According to r2SCAN on PBEsol geometries, amorphous Ru48Al12O40 (melt-quenched) (remark: its elements have begun to separate, so it may depend on the cell's size; a learned potential made the glass) has a N(E_F) of 0.55 states/(eV atom).
According to rev-vdW-DF2, the reaction IrCp(CO)2* → IrCp(CO)* + CO* on Ir(111) precovered with 7.4 O per nm² (in-plane cell area 1.61 nm²) (remark: this method missed its lab check on clean surfaces' barriers) has a reaction barrier measured from the adsorbed reactant of 0.06 eV and a transition-state energy relative to the gas-phase reactant of -2.27 eV.
At the HSE06 on r2SCAN+rVV10 geometries level, Sr-doped antipolar orthorhombic Pbca Hf₀.₂₅Zr₀.₇₅O₂ with 6.25% Sr on the cation sites and 3.12% charge-compensating O vacancies on the O sites (fully relaxed Zr₂₃Hf₇Sr₂O₆₂ supercell, one special quasi-random structure) (remark: not checked against measurements) shows a computed bandgap energy (counting any defect levels) of 5.32 eV.
At the PBEsol on HSE06 geometries level, the cobalt interstitial (Coᵢ) in zinc blende SiGe (ordered alloy phase, nearly tetrahedral (~Td) spin-3/2 center, charge state 0) (remark: not a gapped ground state in this method) shows a sum of Co atomic spin populations of 1.51 electrons, a sum of Ge atomic spin populations of 0.47 electrons and a sum of Si atomic spin populations of 1.02 electrons.